First-principles data

## CsInI₄ in P2₁/c, monoclinic
r2SCAN+rVV10 results
bulk modulus: 10 GPa

## Hf₂CuZn₁₆ in R3m, rhombohedral
DFT-r2SCAN results
bulk modulus: 115 GPa

## ScZrSnC in P63mc
DFT-r2SCAN results
bulk modulus: 117 GPa

## HfAuZn₂ in Cmcm, orthorhombic
DFT-r2SCAN results
bulk modulus: 137 GPa

## Ba₃Zr₂VO₉ in C2/m, monoclinic
r2SCAN+U results
bulk modulus: 161 GPa

## TlSnF7 in P21/c
DFT-r2SCAN results
bulk modulus: 50 GPa

## Mg₁₂PtIn₃ in P4/mmm, tetragonal
DFT-r2SCAN results
bulk modulus: 50 GPa

## SrCuGe in I4₁md, tetragonal
DFT-r2SCAN results
bulk modulus: 60 GPa